{"compound": "α-cristobalite SiO2(101) with 4.9 single silanols per nm²", "system": "reaction O-Si(nPr)(OMe)2* + H → O-Si(OMe)2* + C3H8 (ligand's removal by a hydrogen atom; following O-H* + Si(nPr)(OMe)3 → O-Si(nPr)(OMe)2* + MeOH; the grafted Si is bonded to one O of the surface), 1.63 nm² cell", "method": "transition-state theory on HSE06-D3(BJ)//r2SCAN+rVV10", "remark": "not checked against measurements", "log rate (base 10, s⁻¹ per free site) with the gas at 1 Torr as the initial state, at 100 °C": -12.9, "log rate (base 10, s⁻¹ per free site) with the gas at 1 Torr as the initial state, at 200 °C": -9.1, "log rate (base 10, s⁻¹ per free site) with the gas at 1 Torr as the initial state, at 300 °C": -6.5, "log rate (base 10, s⁻¹ per free site) with the gas at 1 Torr as the initial state, at 400 °C": -4.8}
{"compound": "β-Si3N4(0001) with 6.0 × 10¹⁴ NH2/cm² and 6.0 × 10¹⁴ NH/cm²", "system": "etch step (*N)2(*NH)Si(OH) + H2O(g) → (*N)2Si(OH)2···*NH2 (H2O adding across the Si-N back bond (to *NH), with a neighbouring group of the surface as the proton's relay), A_cell = 1.50 nm²", "method": "transition-state theory on rev-vdW-DF2//r2SCAN+rVV10", "remark": "r2SCAN+rVV10 missed its lab check on barriers", "log10 of the rate of passage through the TS in s⁻¹ per free site from the gas-phase reactant at 1 Torr and 25 °C": -23.5, "log10 of the rate of passage through the TS in s⁻¹ per free site from the gas-phase reactant at 1 Torr and 250 °C": -12.9, "log10 of the rate of passage through the TS in s⁻¹ per free site from the gas-phase reactant at 1 Torr and 600 °C": -7.3, "log10 of the elementary-step rate constant in s⁻¹ from the adsorbed state at T = 25 °C": -21.5, "log10 of the elementary-step rate constant in s⁻¹ from the adsorbed state at T = 250 °C": -7.7, "log10 of the elementary-step rate constant in s⁻¹ from the adsorbed state at T = 600 °C": -0.4}
{"compound": "clean strained-Si (001) surface (2×1, +3.0% in-plane strain)", "system": "reaction Ge2H6(g) → GeH3* + GeH3* (dissociative adsorption; the two halves go to facing atoms of two dimer rows) at whichever two nearby dimer atoms give the lowest path (bare Si and bare Si), in-plane supercell area 2.51 nm²", "method": "transition-state theory on HSE06-D3(BJ)//r2SCAN+rVV10", "remark": "r2SCAN+rVV10 missed its lab check on barriers; the path was followed in a higher electronic state", "log rate (base 10, s⁻¹ per free site) with the gas at 1 Torr as the initial state, at 400 °C": 3.5, "log rate (base 10, s⁻¹ per free site) with the gas at 1 Torr as the initial state, at 600 °C": 3.2, "log rate (base 10, s⁻¹ per free site) with the gas at 1 Torr as the initial state, at 800 °C": 3.0, "log rate (base 10, s⁻¹ per free site) with the gas at 1 Torr as the initial state, at 1000 °C": 2.9, "log10 k_ads→TS (k in s⁻¹) at 400 °C": 8.2, "log10 k_ads→TS (k in s⁻¹) at 600 °C": 9.2}
{"compound": "Si(110) with H termination away from the reaction site", "system": "reaction Si2H6(g) → Si2H5* + H* (dissociative adsorption) at two bonded surface atoms (bare Ge and bare Ge), in-plane supercell area 1.25 nm²", "method": "transition-state theory on HSE06-D3(BJ)//r2SCAN+rVV10 with a ωB97M-V cluster correction", "remark": "r2SCAN+rVV10 missed its lab check on barriers", "log rate (base 10, s⁻¹ per free site) with the gas at 1 Torr as the initial state, at 400 °C": -0.7, "log rate (base 10, s⁻¹ per free site) with the gas at 1 Torr as the initial state, at 600 °C": -0.1, "log rate (base 10, s⁻¹ per free site) with the gas at 1 Torr as the initial state, at 800 °C": 0.3, "log rate (base 10, s⁻¹ per free site) with the gas at 1 Torr as the initial state, at 1000 °C": 0.7, "log10 k_ads→TS (k in s⁻¹) at 400 °C": 6.3, "log10 k_ads→TS (k in s⁻¹) at 600 °C": 7.6}
{"compound": "Cl-covered Si(001)-2×1, with one C atom just under the site", "system": "reaction SiCl2(g) + Cl* → SiCl3* (insertion in a surface bond) at a surface Si atom, 2.36 nm² cell", "method": "transition-state theory on rev-vdW-DF2//r2SCAN+rVV10", "remark": "not checked against measurements", "log rate (base 10, s⁻¹ per free site) with the gas at 1 Torr as the initial state, at 400 °C": 0.1, "log rate (base 10, s⁻¹ per free site) with the gas at 1 Torr as the initial state, at 600 °C": 0.4, "log rate (base 10, s⁻¹ per free site) with the gas at 1 Torr as the initial state, at 800 °C": 0.6, "log rate (base 10, s⁻¹ per free site) with the gas at 1 Torr as the initial state, at 1000 °C": 0.7, "log10 k_ads→TS (k in s⁻¹) at 400 °C": 9.0, "log10 k_ads→TS (k in s⁻¹) at 600 °C": 9.5}
{"compound": "otherwise H-covered Ge(001)-2×1", "system": "reaction SiCl4(g) → SiCl3* + Cl* (dissociative adsorption) at the two atoms of one dimer (bare Ge and bare Ge), 2.56 nm² cell", "method": "transition-state theory on rev-vdW-DF2//r2SCAN+rVV10", "remark": "r2SCAN+rVV10 missed its lab check on barriers", "log rate (base 10, s⁻¹ per free site) with the gas at 1 Torr as the initial state, at 300 °C": -0.2, "log rate (base 10, s⁻¹ per free site) with the gas at 1 Torr as the initial state, at 400 °C": 0.1, "log rate (base 10, s⁻¹ per free site) with the gas at 1 Torr as the initial state, at 500 °C": 0.3, "log10 k_ads→TS (k in s⁻¹) at 300 °C": 7.5, "log10 k_ads→TS (k in s⁻¹) at 400 °C": 8.2, "log10 k_ads→TS (k in s⁻¹) at 500 °C": 8.7}
{"compound": "clean GaN(10-10) surface", "system": "etch step CH2F2(g) → CH2F (on 1 N) + F (on 1 Ga) (CH2F2 breaking its C-F bond), A_cell = 0.99 nm²", "method": "transition-state theory on RPBE//r2SCAN+rVV10", "remark": "not checked against measurements", "log10 of the rate of passage through the TS in s⁻¹ per free site from the gas-phase reactant at 1 Torr and 25 °C": -19.6, "log10 of the rate of passage through the TS in s⁻¹ per free site from the gas-phase reactant at 1 Torr and 250 °C": -10.3, "log10 of the rate of passage through the TS in s⁻¹ per free site from the gas-phase reactant at 1 Torr and 600 °C": -5.1}
{"compound": "AlN(0001) surface with hydrogen adatoms", "system": "reaction SiH4(g) + H* → SiH3* + H2(g) (exchange with a surface group; the molecule's H atom bonds to the surface group's H atom, and the rest of the molecule stays on the surface) at a surface Al atom, 0.75 ML H coverage, 1.00 nm² surface cell", "method": "transition-state theory on HSE06-D3(BJ)//r2SCAN+rVV10", "remark": "not checked against measurements", "log rate (base 10, s⁻¹ per free site) with the gas at 1 Torr as the initial state, at 1100 °C": 2.7, "log rate (base 10, s⁻¹ per free site) with the gas at 1 Torr as the initial state, at 1350 °C": 2.9, "log rate (base 10, s⁻¹ per free site) with the gas at 1 Torr as the initial state, at 1600 °C": 3.1, "log10 k_ads→TS (k in s⁻¹) at 1100 °C": 8.1, "log10 k_ads→TS (k in s⁻¹) at 1350 °C": 8.7, "log10 k_ads→TS (k in s⁻¹) at 1600 °C": 9.1}
{"compound": "bare (111) facet of bixbyite-structured In2O3", "system": "ligand transfer O* + CCl4 → O-CCl3* + Cl*, which hands Cl to a top In atom (originally bonded to 5 O), 1.78 nm² slab cell", "method": "transition-state theory on r2SCAN+rVV10", "remark": "not checked against measurements; a lower path may exist; the ligand ends on another atom", "lg(r/s⁻¹) per free surface site at 150 °C, starting from the gas at a pressure of 1 Torr": 4.3, "lg(r/s⁻¹) per free surface site at 250 °C, starting from the gas at a pressure of 1 Torr": 3.9, "lg(r/s⁻¹) per free surface site at 350 °C, starting from the gas at a pressure of 1 Torr": 3.7, "log10 k_ads→TS (s⁻¹) at 150 °C, adsorbed state as reactant": 5.5, "log10 k_ads→TS (s⁻¹) at 250 °C, adsorbed state as reactant": 7.0, "log10 k_ads→TS (s⁻¹) at 350 °C, adsorbed state as reactant": 8.0}
{"compound": "CuCl2(001)", "system": "ligand transfer Cl* + HCOOH → HCOO* + HCl, which hands HCOO to a top Cu atom (originally bonded to 4 Cl), 1.67 nm² slab cell", "method": "transition-state theory on RPBE//r2SCAN+rVV10", "remark": "r2SCAN+rVV10 missed its lab check on barriers; a lower magnetic state may exist; its electronic state is in doubt; the saddle may be that of another motion", "lg(r/s⁻¹) per free surface site at 150 °C, starting from the gas at a pressure of 1 Torr": -18.6, "lg(r/s⁻¹) per free surface site at 250 °C, starting from the gas at a pressure of 1 Torr": -14.7, "lg(r/s⁻¹) per free surface site at 350 °C, starting from the gas at a pressure of 1 Torr": -12.1}
{"compound": "clean 2×1-reconstructed Si(001) surface with one Sn atom at the nearest like surface site to which the reaction site is not bonded", "system": "reaction PH3(g) → PH2* + H* (dissociative adsorption) at the two atoms of one dimer (bare Si and bare Si), in-plane supercell area 2.36 nm²", "method": "transition-state theory on rev-vdW-DF2//r2SCAN+rVV10", "remark": "r2SCAN+rVV10 missed its lab check on barriers", "log rate (base 10, s⁻¹ per free site) with the gas at 1 Torr as the initial state, at 400 °C": 4.8, "log rate (base 10, s⁻¹ per free site) with the gas at 1 Torr as the initial state, at 600 °C": 4.3, "log rate (base 10, s⁻¹ per free site) with the gas at 1 Torr as the initial state, at 800 °C": 4.0, "log rate (base 10, s⁻¹ per free site) with the gas at 1 Torr as the initial state, at 1000 °C": 3.8}